With r2SCAN, we obtain for silicon replacing antimony (Si_Sb) in CaPtSb (Pnma, no. 62) (1 out of 8) a unit-cell parameter a of 7.364 Å, a unit-cell edge length b of 4.564 Å, a c of 7.832 Å, a mean dopant–neighbour distance over the 4 closest atoms of 2.484 Å and a per-atom volume change ΔV/V0 of -1.801 %.
With r²SCAN+SOC, we obtain for lead replacing magnesium (Pb_Mg) (12-fold site) in SrMg₆Zn₄ (P6̄m2, no. 187) (1 out of 18) (remark: doubtful: it includes the strain energy of another functional's geometry) a substitution energy of 0.0 eV.
With PBEsol, we obtain for Ca substituting for Nb in D022 NbAl3 (I4/mmm) (1 in 9) a substitution energy of 2.2 eV.
Calculations on neutral rhodium on the germanium site (Rh_Ge) (site 1 of 4) in RhPd₃Ge₄ (Pm, no. 6) (cell size N_atoms = 32) with r2SCAN yield a mean outward relaxation of the nearest neighbours around the defect of 0.123 Å and a largest displacement of a host atom of 0.292 Å.
With r²SCAN+SOC, we obtain for aluminum replacing zinc (Al_Zn) in MgCdZn₂Te₄ (Amm2, no. 38) (1 out of 8) (remark: doubtful: it includes the strain energy of another functional's geometry) a substitution energy of 1.3 eV.
With HSE06, we obtain for neutral magnesium on the cadmium site (Mg_Cd) (site 1 of 5) in Mg₂Cd₅STe₆ (Cm, no. 8) (28-atom supercell, referenced to the pure elements) (remark: doubtful: it includes the strain energy of another functional's geometry) an E_f of -1.1 eV.
Calculations on chromium replacing tantalum (Cr_Ta) in TaMoSi₂C₄ (P3m1, no. 156) (1 out of 4) with PBEsol yield a unit-cell parameter a of 3.117 Å, a c of 10.91 Å, a mean dopant–neighbour distance over the 4 closest atoms of 1.904 Å and a per-atom volume change ΔV/V0 of -1.994 %.
With rVV10, we obtain for a sheet of RhBr₃ (C2/m, no. 12) (4-layer) a direction-averaged hole mass mh (harmonic mean) of 1.531 m0.